Simulation summary

| formula | symmetry | case | functional | shortest Ru–O bond length, q = -2 [Å] | distance of the Ru atom from the lattice site, charge -2 [Å] | shortest Ru–O bond length, q = -3 [Å] | distance of the Ru atom from the lattice site, charge -3 [Å] |
|---|---|---|---|---|---|---|---|
| dysprosium oxide | Ia-3, cubic | ruthenium-on-dysprosium substitution, 8a site, CN = 6 (O), d_avg = 2.28 Å | DD-RSH-CAM | 2.43 | 0.13 | 2.21 | 0.99 |